First-principles data

Crystal; Space group; Case; Functional; Remark; Result
CuPt-ordered AlInP2; -; -1.2% (0001) biaxial strain; DFT-PBEsol; -; "hole mass (harmonic mean over directions) 0.255 m_e; energy relative to the unstrained cell 3.351 meV/atom; mean in-plane stress, positive in tension -1.972 GPa"
monoclinic Y2GeSiO7; Cm, No. 8; uniaxially strained by +2% along [001], zero transverse strain; DFT-PBEsol; doubtful; hole mass (harmonic mean over directions) 3.284 m_e
rhombohedral Ta2AgLiO6; R32, No. 155; -; DFT-PBEsol; -; hole mass (harmonic mean over directions) 1.864 m_e
trigonal AlGa5As6; P3m1, No. 156; -2.4% (0001) biaxial strain; PW91; -; hole mass (harmonic mean over directions) 0.126 m_e
CuAu-I ordered InGaAs2; P-4m2; -; DFT (r2SCAN); doubtful: the gap is so narrow that the bands may be inverted; hole mass (harmonic mean over directions) 0.054 m_e
LiSe2O2Cl; Imm2; -; PBE+D3(BJ); -; hole mass (harmonic mean over directions) 1.114 m_e
rhombohedral TiLi8O6; R-3, No. 148; -; DFT (LDA); -; hole mass (harmonic mean over directions) 1.166 m_e
rhombohedral AlBiSc2O6; R3, No. 146; lattice fixed to that of Sc2InAlO6; DFT (r2SCAN); -; hole mass (harmonic mean over directions) 1.752 m_e